| Compound | Symmetry | Theory | Remark | Result |
|---|---|---|---|---|
| monoclinic Ni(N2)(NO3)2 | No. 7 | r²SCAN+U+rVV10 | the magnetic order is undecided | maximum on-site magnetic moment 1.71 μ_B; magnetisation μ0M 0.16 T; energy gain of the FM state over the most stable alternative spin configuration 0.0 meV per magnetic atom |
| orthorhombic Li2VF6 | No. 62 | r²SCAN+rVV10 | the magnetic order is undecided | maximum on-site magnetic moment 0.77 μ_B; magnetisation μ0M 0.12 T; energy gain of the FM state over the most stable alternative spin configuration 0.0 meV per magnetic atom |
| trigonal Cu2ReBr6 | No. 147 | r²SCAN+rVV10 | - | maximum on-site magnetic moment 1.84 μ_B; magnetisation μ0M 0.00 T; energy gain of the FM state over the most stable alternative spin configuration -32 meV per magnetic atom |
| Fe4SiSb | P4/mmm | r²SCAN | - | maximum on-site magnetic moment 2.62 μ_B; magnetisation μ0M 0.00 T; Fermi-level spin polarization magnitude 0.00 %; energy gain of the FM state over the most stable alternative spin configuration -11 meV per magnetic atom |
| hexagonal UCo3B2 | No. 191 | r²SCAN | - | maximum on-site magnetic moment 1.69 μ_B; magnetisation μ0M 0.30 T; Fermi-level spin polarization magnitude 17 %; energy gain of the FM state over the most stable alternative spin configuration 32 meV per magnetic atom |
| tetragonal Mg12CdZn2TcTe16 | No. 121 | r²SCAN+rVV10 | the magnetic order is undecided | maximum on-site magnetic moment 3.53 μ_B; magnetisation μ0M 0.06 T; energy gain of the FM state over the most stable alternative spin configuration -1 meV per magnetic atom |
| monoclinic Rb8WMo8Sb6TeO48 | No. 5 | HSEsol | - | maximum on-site magnetic moment 0.38 μ_B; magnetisation μ0M 0.02 T |
| C15 NbCo2 | Fd-3m | r²SCAN | - | maximum on-site magnetic moment 1.60 μ_B; magnetisation μ0M 1.00 T; Fermi-level spin polarization magnitude 4 %; energy gain of the FM state over the most stable alternative spin configuration 67 meV per magnetic atom |
| orthorhombic Ni8P | No. 65 | DFT-LDA | the magnetic order is undecided | maximum on-site magnetic moment 0.54 μ_B; magnetisation μ0M 0.26 T; Fermi-level spin polarization magnitude 67 %; energy gain of the FM state over the most stable alternative spin configuration 0.0 meV per magnetic atom |
| NiVO3 | P-1 | r²SCAN+U | - | maximum on-site magnetic moment 1.65 μ_B; magnetisation μ0M 0.00 T; energy gain of the FM state over the most stable alternative spin configuration -31 meV per magnetic atom |
| triclinic Cu7HfGeMo3O20 | No. 1 | HSE | the magnetic order is undecided | maximum on-site magnetic moment 0.76 μ_B; magnetisation μ0M 0.18 T; energy gain of the FM state over the most stable alternative spin configuration -0.8 meV per magnetic atom |
| cubic Tl2Ba2Cu3F12 | No. 201 | r²SCAN | - | maximum on-site magnetic moment 0.76 μ_B; magnetisation μ0M 0.12 T; energy gain of the FM state over the most stable alternative spin configuration 8 meV per magnetic atom |
| rhombohedral CaNiO2 | No. 166 | r²SCAN+U | - | maximum on-site magnetic moment 1.70 μ_B; magnetisation μ0M 0.00 T; energy gain of the FM state over the most stable alternative spin configuration -1 meV per magnetic atom |
| orthorhombic Ce3Si3N | No. 63 | r²SCAN | - | maximum on-site magnetic moment 0.75 μ_B; magnetisation μ0M 0.25 T; Fermi-level spin polarization magnitude 73 %; energy gain of the FM state over the most stable alternative spin configuration 7 meV per magnetic atom |
| hexagonal TaIrGe | No. 189 | r²SCAN | the magnetic order is undecided | maximum on-site magnetic moment 0.07 μ_B; magnetisation μ0M 0.04 T; Fermi-level spin polarization magnitude 57 %; energy gain of the FM state over the most stable alternative spin configuration 1 meV per magnetic atom |
| Ca24Mg7PtO32 | C2/m | PBE0 | - | maximum on-site magnetic moment 1.27 μ_B; magnetisation μ0M 0.03 T |